DFT results

At the PBEsol level, hexagonal YZr3 (#194) shows a volume of 24.1 Å³/atom.

According to PBEsol, the (100) surface plane of tetragonal Na2Se4SiZn (#82) (16.6 Å film) has an ionization energy of 5.75 eV.

According to r2SCAN, rhombohedral CoNi5Pd (#160) has a computed band gap of 0.00 eV.

According to HSE06, a P atom occupying a Se lattice site (3-fold site) in monoclinic Bi2O10Se3 (#15) (1 in 6) has a computed widest gap near the Fermi level of 2.319 eV, a computed gap between filled and empty levels of 2.319 eV, a net spin moment of the cell of 1 μB and a largest spin moment on one atom of 0.192 μB.

According to optB88-vdW, rhombohedral LaMgPd2 (#166) has a density of states within about 0.2 eV of the Fermi level of 0.454 states/eV per atom and a mean Fermi velocity of 5.165 10⁵ m/s.

At the r2SCAN level, the (110) surface of CsUAuTe3 (Cmcm) (4.2 Å film) shows a net magnetic moment of 0.33 μB/atom.

According to r2SCAN, a Rb atom occupying a K lattice site (8-fold site) in tetragonal K3NbO8 (#121) (1 in 12) has a substitution energy of 0.09 eV.

According to r2SCAN, a Ga atom occupying a Ge lattice site in rhombohedral BaCd2Ge2Li2 (#166) (1 in 8) has a substitution energy of 0.53 eV.

According to r2SCAN+D4, a neutral Sb-on-As antisite (site 5 of 6) in monoclinic ordered InP0.125As0.75Sb0.125 (#8) (32-atom cell, from the pure elements) (remark: doubtful: it includes the strain energy of another functional's geometry) has a formation energy of 0.42 eV.

At the r2SCAN level, the (010) surface plane of orthorhombic CoFe2Pt3 (#65) (17.0 Å film) shows a density of states within about 0.2 eV of the Fermi level of 0.610 states/eV per atom, a spin polarisation near the Fermi level of -53.77 % and a largest spin moment on one atom of 3.420 μB.

According to HSE06, a Fe atom occupying a vanadium lattice site in tetragonal vanadyl molybdate (#85) (1 in 4) (remark: doubtful) has a computed widest gap near the Fermi level of 1.645 eV. In the lab, undoped VMoO5 (P4/n) shows an optical gap of 0.9 eV (direct allowed extrapolation, lower of two edges, photoacoustic spectroscopy).

At the MS2 level, P substituting for Se (site 3 of 4) in a sheet of VPtSe4 (12.5% P) shows a net spin moment of the cell of 1 μB and a largest spin moment on one atom of 0.753 μB.

According to HSE06, a neutral Ni monovacancy in trigonal Al2Ni2Zn (#164) (30-atom cell, from the pure elements) (remark: doubtful: it includes the strain energy of another functional's geometry) has a formation energy of 1.48 eV.

At the PET-OMat-S (machine-learned potential) level, the (100) surface of WPtCu (P4/nmm) (5.5 Å film) shows a surface energy of 2.12 J/m2.

At the HSE06+D3(BJ) level, a sheet of Sb2S3 (P21/m) (2 layers) shows an electron affinity of 3.85 eV.

According to vdW-DF2, KTlInF7 (Amm2) has a mean electron effective mass of 0.46 m_e.

According to HSE03, Cd3S2Se (C2/c) has a computed band gap of 0.55 eV.

At the PBEsol+DMFT level, rhombohedral Co3Pt3Ti2 (#166) shows a largest lasting moment of a d shell in the paramagnet of 0.492 μB, a largest instantaneous moment of a d shell of 1.592 μB and a mass enhancement of the quasiparticles of 1.704.

At the BEEF-vdW level, the (100) surface plane of tetragonal BaNi2SbSn (#129) (9.0 Å film) (remark: doubtful) shows a density of states within about 0.2 eV of the Fermi level of 0.855 states/eV per atom.

According to HISS, the (100) surface plane of tetragonal NiPRh (#129) (3.5 Å film) (remark: doubtful) has an electron affinity of 4.97 eV.

According to BLYP, neutral O at an interstitial site in cubic MgRh4Sr (#216) (24-atom cell) has a density of states within about 0.4 eV of the Fermi level of 1.038 states/eV per atom.

At the HSE06 level, Sn substituting for Ga in Sc4Pd2AuGa (R-3m) (1 in 4) shows a density of states within about 0.4 eV of the Fermi level of 0.509 states/eV per atom.

According to PBEsol, the (010) surface of Sc6Sb5Se (C2/m) (6.1 Å film) has a work function of 4.30 eV.

According to r2SCAN, a Sr atom occupying a Na lattice site in hexagonal BCNa (#194) (7.14% Sr) has a computed widest gap near the Fermi level of 0.868 eV and a computed gap between filled and empty levels of 0.000 eV.

According to r2SCAN, the (001) surface plane of monoclinic Au3Ca2Pd2 (#12) (19.2 Å film) has a work function of 4.33 eV.

At the r2SCAN+D3(BJ) level, a neutral Al-on-Hf antisite (12-fold site) in Hf6MoAl (C2/m) (32-atom cell) shows a density of states within about 0.4 eV of the Fermi level of 0.827 states/eV per atom.

At the r2SCAN level, triclinic La2Se12Ti13 (#1) (middle pair) shows a density of states within about 0.4 eV of the Fermi level of 0.719 states/eV per atom and an interaction energy of the pair (negative for attraction) of -1.398 eV.

At the BEEF-vdW level, tetragonal CHf3N2Nb (#107) (remark: doubtful: it includes the strain energy of another functional's geometry) shows a formation energy of -1.12 eV/atom.

At the PBEsol level, a Ni atom occupying a Ge lattice site in kesterite copper zinc germanium sulfide (#82) (1 in 5) shows a net spin moment of the cell of 2 μB and a largest spin moment on one atom of 0.921 μB.

At the r2SCAN level, an Al atom occupying a Ge lattice site (site 1 of 3) in monoclinic ordered Ge0.75Si0.25 (#11) (1 in 48) shows a lattice constant a of 6.532 Å, a lattice constant b of 3.951 Å, a lattice constant c of 6.841 Å, a mean distance from the doped site to its 4 nearest neighbours of 2.443 Å and a change in volume per atom of 0.144 %.

According to N12, a neutral Fr vacancy in Fr2AsCl5 (I4mm) (32-atom cell) (remark: doubtful: the moment doesn't fit the electron count, so bands are partly filled on this k-mesh) has a net spin moment of the cell of 0.810 μB and a largest spin moment on one atom of 0.067 μB.

According to r2SCAN-L, trigonal Sc3Si5 (#157) has a density of states within about 0.4 eV of the Fermi level of 0.378 states/eV per atom.